Within HSE06 hybrid DFT, a N atom occupying an O lattice site complexed with a La atom occupying a Zr lattice site in zirconium(IV) silicate (ZrSiO4) (I4_1/amd) (remark: La_Zr–N_O(+3) may not be converged; the host may rearrange around La_Zr–N_O(+3)) is found to have a net magnetic moment of the defect with charge +3 of 1 Bohr magnetons.